Calculated properties

HISS run on In2Al2N3P (space group Pm), neutral N-on-P antisite (N_{P}), 32-atom cell finished: density of states within about 0.4 eV of the Fermi level = 0.003 states/eV per atom
HISS run on Sc2RhGa8 (space group Cmmm), Sc-site Y (Y_{Sc}), 1 in 6 finished: density of states within about 0.4 eV of the Fermi level = 0.256 states/eV per atom
WC run on Pt2Cu4Al9 (space group R3), Pt-site Pb (Pb_{Pt}) (site 2 of 2), 1 in 4 finished: density of states within about 0.4 eV of the Fermi level = 0.285 states/eV per atom
DFT (PBEsol) run on MnNiZn6 (space group P4/mmm) finished: density of states within about 0.4 eV of the Fermi level = 0.394 states/eV per atom, spin polarisation near the Fermi level = -9.97 %, largest spin moment on one atom = 2.925 μB
optB88-vdW run on Y5HfP6 (space group C2/m) finished: density of states within about 0.4 eV of the Fermi level = 0.183 states/eV per atom
BLYP run on ordered CoAs0.25Sb0.75 (space group Pmm2) finished: density of states within about 0.4 eV of the Fermi level = 0.723 states/eV per atom
HSE06 hybrid DFT run on fluorite-type AuAl2, Al-site Na (Na_{Al}), 6.25% Na finished: density of states within about 0.4 eV of the Fermi level = 0.287 states/eV per atom
r2SCAN meta-GGA run on WPd2 (space group I4/mmm), W-site Mo (Mo_{W}), 11.1% Mo (remark: doubtful) finished: density of states within about 0.4 eV of the Fermi level = 0.656 states/eV per atom
DFT (PBEsol) run on Pd3Ag (space group Cmmm), neutral Ag-on-Pd antisite (next to 2 Ag and 10 Pd), 32-atom cell finished: density of states within about 0.4 eV of the Fermi level = 1.065 states/eV per atom
DFT (PBEsol) run on PtNi4 (space group I4/m), neutral Ni vacancy, 30-atom cell finished: density of states within about 0.4 eV of the Fermi level = 1.489 states/eV per atom, spin polarisation near the Fermi level = -52.13 %, net spin moment of the cell = 16.81 μB, largest spin moment on one atom = 0.709 μB
DFT-LDA run on Y3Ru2Au (space group P4/mmm), Au-site Cu (Cu_{Au}), 1 in 4 finished: density of states within about 0.4 eV of the Fermi level = 0.540 states/eV per atom
r2SCAN meta-GGA run on PdAl2 (space group Fm-3m), Al-site Fe (Fe_{Al}), 1 in 16 finished: density of states within about 0.4 eV of the Fermi level = 0.422 states/eV per atom, spin polarisation near the Fermi level = -10.32 %, net spin moment of the cell = 3.122 μB, largest spin moment on one atom = 3.300 μB
HISS run on rock-salt CrN (space group Fm-3m), Ga substituting for Cr, 1 in 16 (remark: not the ground state) finished: density of states within about 0.4 eV of the Fermi level = 0.001 states/eV per atom, largest spin moment on one atom = 2.679 μB
MS0 run on Ba5GaSi2 (space group Fmmm) finished: density of states within about 0.4 eV of the Fermi level = 0.824 states/eV per atom
DFT (PBEsol) run on Ca2Ni3CuGa4 (space group P-4m2), neutral Cu-on-Ga antisite (Cu_{Ga}) (site 3 of 3), 30-atom cell finished: density of states within about 0.4 eV of the Fermi level = 0.540 states/eV per atom
HSE12s run on TbCoC (space group P4_2/mmc), Tb-site Y (Y_{Tb}), 25% Y (remark: doubtful: the cell isn't fully relaxed) finished: density of states within about 0.4 eV of the Fermi level = 0.241 states/eV per atom, spin polarisation near the Fermi level = -30.99 %, net spin moment of the cell = 26.48 μB, largest spin moment on one atom = 5.974 μB
BEEF-vdW run on Zr5Zn2Sn (space group Fmmm), neutral Zr vacancy (11-fold site), 32-atom cell finished: density of states within about 0.4 eV of the Fermi level = 1.258 states/eV per atom
SOGGA run on Nb5Si2P (space group Fmmm), P-site As (As_{P}), 1 in 4 finished: density of states within about 0.4 eV of the Fermi level = 0.526 states/eV per atom
rSCAN run on A15 Cr3Ge, Ge-site Ga (Ga_{Ge}), 1 in 8 finished: density of states within about 0.4 eV of the Fermi level = 0.721 states/eV per atom
rVV10 run on PtSe2 (space group R-3m), Rh substituting for Pt, 1 in 8 finished: density of states within about 0.4 eV of the Fermi level = 0.239 states/eV per atom
r2SCAN meta-GGA run on Fe3Ni2Pt4 (space group Imm2) finished: density of states within about 0.4 eV of the Fermi level = 0.602 states/eV per atom, spin polarisation near the Fermi level = -50.04 %, largest spin moment on one atom = 3.221 μB
HSEsol run on PtNb2S4Se2 (space group C2/m) finished: density of states within about 0.4 eV of the Fermi level = 0.120 states/eV per atom
r2SCAN meta-GGA run on IrNi3Se8, neutral Ni vacancy (V_{Ni}) in a sheet, 36-atom cell finished: density of states within about 0.4 eV of the Fermi level = 0.390 states/eV per atom
r2SCAN meta-GGA run on Ta2NbRu (space group Fm-3m) finished: density of states within about 0.4 eV of the Fermi level = 0.637 states/eV per atom
HSE06 hybrid DFT run on Ta3Si5C8 (space group Pm), neutral Si vacancy (site 4 of 5), 32-atom cell finished: density of states within about 0.4 eV of the Fermi level = 0.181 states/eV per atom
DFT (PBEsol) run on IrCo5 (space group Cm), neutral Ir-on-Co antisite (Ir_{Co}) (site 4 of 5), 36-atom cell finished: density of states within about 0.4 eV of the Fermi level = 1.149 states/eV per atom, spin polarisation near the Fermi level = -14.20 %, net spin moment of the cell = 46.35 μB, largest spin moment on one atom = 1.780 μB
r2SCAN+SOC run on Ta3Nb2Mo2P7 (space group P3m1), neutral P vacancy (V_{P}) (site 6 of 7), 42-atom cell finished: density of states within about 0.4 eV of the Fermi level = 0.417 states/eV per atom
DFT (PBEsol) run on ordered Mg3In0.75Ga0.25 (space group P4/mmm), Mg-site Zn (Zn_{Mg}) (site 4 of 5), 1 in 48 finished: density of states within about 0.4 eV of the Fermi level = 0.381 states/eV per atom
r2SCAN+rVV10 run on Ba3ZrRu2O9 (space group P6_3/mmc), Ru-site Mo (Mo_{Ru}), 1 in 4 (remark: doubtful: the cells may be in different spin or electronic states, so their differences needn't come from the stated change) finished: density of states within about 0.4 eV of the Fermi level = 0.281 states/eV per atom
HSE06 hybrid DFT run on Sc8Se3S4 (space group C2/m) finished: density of states within about 0.4 eV of the Fermi level = 0.400 states/eV per atom
r2SCAN meta-GGA run on Ir3Pt (space group C2/m), Ni substituting for Pt, 1 in 9 finished: density of states within about 0.4 eV of the Fermi level = 1.056 states/eV per atom
r2SCAN meta-GGA run on CuCoAl (space group P-62m) finished: density of states within about 0.4 eV of the Fermi level = 0.479 states/eV per atom, spin polarisation near the Fermi level = -18.34 %, largest spin moment on one atom = 1.509 μB